{"formula": "hydroxylated monoclinic HfO2(-111), with 2.3 terminal OH and 2.3 bridging OH per nm²", "case": "surface Hf atom (bonded to 6 O, and to S of the adsorbate; 1.8 Å below the adsorbate-free surface's top heavy atom) beside intact adsorbed BuSH, coverage 0.76 per nm²", "xc": "PBEsol ΔSCF on r²SCAN+rVV10 geometries", "remark": "its lab check passed, but had no case like this; its calibration, in a metal, may not carry over; less sure for a transition metal in a compound", "E_B(Hf 4f7/2) (adsorbate-free surface E_vac = 0, calibrated to one experimental line) [eV]": 21.03}